Q: What does DFT-HSE06 give for O vacancy with 2 added H atoms near the monoclinic HfO2(001)/amorphous SiO2 interface (at a depth of 0.7 Å in monoclinic HfO2 from interface 1) (remark: one site in one model; this method missed its lab check)?
A: The 177Hf isotropic hyperfine interaction at the main spin-bearing atom, charge state +1 is -58.6 MHz.